Calculated properties

When monoclinic (P21/c) HfO2 with Al on 6.25% and Gd on 6.25% of cation sites and compensating vacancies on 3.12% of O sites (unstressed, disorder represented by a single Hf28Al2Gd2O62 quasirandom cell) is calculated with r2SCAN+rVV10, the mean Born effective charge on Al atoms is 3.38 e, the mean Born effective charge on Hf atoms is 5.05 e, the mean Born effective charge on Gd atoms is 3.97 e and the mean Born effective charge on O atoms is -2.52 e.